Calculated properties

rearranged form of amorphous InGaZnO4 with OH, then modified (OH replaced by Br: 1.7 per nm²), recoil ejection of Br from the surface, kick along the outward normal to the Br atom, which has 1 Br-Ga bond to the surface and lies 0.85 Å below the highest atom, 1.16 nm² cell at 0 K, one trajectory after a recoil of 5.108 eV by r²SCAN molecular dynamics (remark: a learned potential made the glass) -> atomic-sphere-projected spin magnetic moment of the bromine at 14.8 fs into the trajectory 0.00 Bohr magnetons, atomic-sphere-projected spin magnetic moment of the bromine at 31.3 fs into the trajectory 0.00 Bohr magnetons, atomic-sphere-projected spin magnetic moment of the bromine at 49.3 fs into the trajectory 0.00 Bohr magnetons, atomic-sphere-projected spin magnetic moment of the bromine at 71.8 fs into the trajectory 0.00 Bohr magnetons, atomic-sphere-projected spin magnetic moment of the bromine at 98.8 fs into the trajectory 0.00 Bohr magnetons, atomic-sphere-projected spin magnetic moment of the bromine at 131.8 fs into the trajectory 0.37 Bohr magnetons